Calculated properties

DFT (r2SCAN) predicts that Pb2ZrTiO6 (space group P4mm) has a rms displacement at 298 K (Pb, c) of 0.088 Å, a rms displacement at 298 K (Pb, perpendicular to c) of 0.125 Å, a rms displacement at 298 K (Zr, c) of 0.070 Å, a rms displacement at 298 K (Zr, perpendicular to c) of 0.063 Å, a rms displacement at 298 K (Ti, c) of 0.082 Å and a rms displacement at 298 K (Ti, perpendicular to c) of 0.067 Å. r2SCAN+U gives monoclinic NiCoP4O12 (space group C2/c) a rms displacement at 298 K (P, a) of 0.074 Å, a rms displacement at 298 K (P, b) of 0.071 Å, a rms displacement at 298 K (P, c) of 0.078 Å, a rms displacement at 298 K (O, a) of 0.100 Å, a rms displacement at 298 K (O, b) of 0.105 Å and a rms displacement at 298 K (O, c) of 0.101 Å.